Computed values

γ-indium monoselenide, titanium in an interstitial position by DD-RSH-CAM (remark: this charge state isn't settled) -> distance from the Ti atom to its nearest neighbour, Se (charge +2) 2.75 Å, distance from the Ti atom to its nearest neighbour, Se (charge 0) 2.66 Å
zinc-blende ZnSe (F-43m), interstitial Ti by DD-RSH-CAM -> distance from the Ti atom to its nearest neighbour, Se (charge +3) 2.44 Å, distance from the Ti atom to its nearest neighbour, Zn (charge +2) 2.73 Å, distance from the Ti atom to its nearest neighbour, Zn (charge +1) 2.67 Å
α-GeSe (Pnma), Ti on Ge's site by r2SCAN+rVV10 -> distance from the Ti atom to its nearest neighbour, Se (charge -2) 2.59 Å, displacement of the Ti atom from the lattice site (charge -2) 0.82 Å
arsenic selenide (#12), titanium-for-arsenic substitution, 4i Wyckoff site, 6 Se neighbours, mean distance 2.68 Å by DD-RSH-CAM (remark: this charge state isn't settled) -> distance from the Ti atom to its nearest neighbour, Se (charge +1) 2.45 Å, displacement of the Ti atom from the lattice site (charge +1) 0.06 Å, distance from the Ti atom to its nearest neighbour, Se (charge 0) 2.61 Å, displacement of the Ti atom from the lattice site (charge 0) 0.14 Å, distance from the Ti atom to its nearest neighbour, Se (charge -2) 2.54 Å, displacement of the Ti atom from the lattice site (charge -2) 0.18 Å
cristobalite-like germanium diselenide (#122), titanium-for-germanium substitution by DD-RSH-CAM -> distance from the Ti atom to its nearest neighbour, Se (charge 0) 2.38 Å, displacement of the Ti atom from the lattice site (charge 0) 0.02 Å, distance from the Ti atom to its nearest neighbour, Se (charge -1) 2.46 Å, displacement of the Ti atom from the lattice site (charge -1) 0.01 Å, distance from the Ti atom to its nearest neighbour, Se (charge -2) 2.44 Å, displacement of the Ti atom from the lattice site (charge -2) 0.39 Å
2H-WSe2 (P63/mmc), interstitial Ti by HSE06 hybrid DFT -> distance from the Ti atom to its nearest neighbour, Se (charge +2) 2.60 Å, distance from the Ti atom to its nearest neighbour, Se (charge +1) 2.60 Å, distance from the Ti atom to its nearest neighbour, Se (charge 0) 2.59 Å